DFT results

compound, space group, case, functional, remark, result
Li2O5Sc2Se2Sr3, "I4/mmm, No. 139", -, r2SCAN, -, ρ 4.362 g/cc; average nearest-neighbor distance 2.317 Å; a-axis length 4.118 Å; unit-cell parameter c 27.15 Å; average Li-site bond length (4 nearest neighbors) 2.561 Å
Au2PtZn, "I-4m2, No. 119", -, PBEsol, -, single-crystal elastic constant C13 163.7 GPa; single-crystal elastic constant C33 229.2 GPa; single-crystal elastic constant C44 44.97 GPa; direction-averaged ω_p 6.743 eV; free-carrier plasma energy in the ab plane 5.854 eV; c-axis Drude plasma frequency 8.238 eV
AlRh2W, "P4/mmm, No. 123", -, LDA, -, mean density of states in a window of roughly ±0.2 eV centred on E_F 0.299 states/eV per atom; mean carrier speed at the Fermi energy 6.183 10⁵ m/s
BrOSr, "C2/m, No. 12", at 1.5 GPa, LDA, -, lowest zone-centre optic mode frequency (negative when imaginary) 85.66 cm^-1
B2CCaPt2, "I4/mmm, No. 139", -, HSE06, -, mean density of states in a window of roughly ±0.2 eV centred on E_F 0.116 states/eV per atom
HfO4Sn, "Cmmm, No. 65", -, PET-MAD-S 1.6 (machine-learned potential), -, mean atomic volume 12.3 Å³/atom
ordered AlAs0.8Sb0.2, "R3m, No. 160", -, GFN1-xTB (tight binding), -, lowest zone-centre optic mode frequency (negative when imaginary) -25.92 cm^-1
Si2GeSn, P3m1, -, PBEsol, without LO-TO splitting, highest-frequency Γ mode without LO–TO splitting 446 cm^-1